crystal; system; functional; remark; result
adlayer of C2H5 on Al/Cu-terminated η2-CuAl(001) (axes b < c < a); 1.23 nm² of surface per periodic cell; rev-vdW-DF2; "not checked against measurements; the surface itself rearranges; at best metastable in rev-vdW-DF2; a forced packing, past saturation; may be far too high, as forms that rebuild the surface were set aside"; mean formation energy per adsorbate (9.7 per nm², against CH4(g) and H2(g)) 1.82 eV
an adlayer of CH on Al-terminated Ni2Al3(10-11); 1.21 nm² cell; r2SCAN+rVV10//rev-vdW-DF2; "not checked against measurements; the surface itself rearranges"; "mean formation energy per adsorbate (9.9 per nm², against CH4(g) and H2(g)) 1.27 eV; mean formation energy per adsorbate (10.8 per nm², against CH4(g) and H2(g)) 1.42 eV"
Al-terminated D023-ZrAl3(110) covered by an OH adlayer; 1.47 nm² of surface per periodic cell; r2SCAN+rVV10//rev-vdW-DF2; not checked against measurements; "mean formation energy per adsorbate (0.7 per nm², against H2O(g) and H2(g)) -1.80 eV; mean formation energy per adsorbate (2.0 per nm², against H2O(g) and H2(g)) -1.79 eV"
an adlayer of IrCp on Ir(100); 1.19 nm² cell; RPBE//rev-vdW-DF2; not checked against measurements; "mean formation energy per adsorbate (0.8 per nm², against Ir(s), CH4(g) and H2(g)) 5.06 eV; mean formation energy per adsorbate (1.7 per nm², against Ir(s), CH4(g) and H2(g)) 5.14 eV; mean formation energy per adsorbate (2.5 per nm², against Ir(s), CH4(g) and H2(g)) 5.49 eV; mean formation energy per adsorbate (3.4 per nm², against Ir(s), CH4(g) and H2(g)) 5.66 eV; mean formation energy per adsorbate (4.2 per nm², against Ir(s), CH4(g) and H2(g)) 6.45 eV"
an adlayer of CH3C on Rh(100); 1.16 nm² cell; rev-vdW-DF2; a forced packing, past saturation; "mean formation energy per adsorbate (11.2 per nm², against CH4(g) and H2(g)) 1.80 eV; mean formation energy per adsorbate (12.0 per nm², against CH4(g) and H2(g)) 2.14 eV"